Computed values

Crystal & Space group & Theory & Net magnetic moment [μB per atom] \\
\hline
MoMnB3 & Cmcm & DFT (r2SCAN) & 0.00 \\
MgRuO$_4$ & Cmcm & DFT (r2SCAN) & 0.00 \\
Be2C & Fm-3m & DFT (r2SCAN) & 0.00 \\
rock-salt MgO & - & DFT (r2SCAN) & 0.00 \\